Simulation summary

Calculations on an Al dopant on a Cd site (next to 2 Se and 2 Te) in Cd2MgSeTe2 (Imm2) (1 out of 10) with r²SCAN yield a theoretical widest gap near the Fermi level of 1.413 eV and a theoretical gap between filled and empty levels of 0.000 eV. With HISS, we obtain for GeSi6C (R3m) a density of states within about 0.4 eV of the Fermi level of 0.017 states/eV per atom. Calculations on Hf substituting for Sc (site 2 of 2) in Sc2PbZrO6 (R3) (1 in 8) with optPBE-vdW (remark: doubtful) yield a net spin moment of the cell of 0.445 μB and a largest spin moment on one atom of 0.036 μB. With GGA-PBEsol, we obtain for a Na dopant on an In site (site 1 of 2) in InSb-IV (Cmcm) (1 out of 12) (remark: doubtful) a substitution energy of -0.13 eV. Calculations on Ba2Mg6In (C2/m) with r2SCAN+D3(BJ) (remark: doubtful) yield a density of states within about 0.2 eV of the Fermi level of 0.530 states/eV per atom. Calculations on the BeSrAsH(11-20) surface (P3m1) (film thickness 9.9 Å) with r²SCAN yield an ionization energy of 4.18 eV. Calculations on the CoGe2(100) surface (C2/m) (film thickness 10.8 Å) with SOGGA yield a work function of 4.56 eV. Calculations on the (100) surface of Pt8Ge (I4/mmm) (16.5 Å film) with r2SCAN+SOC yield a work function of 5.13 eV.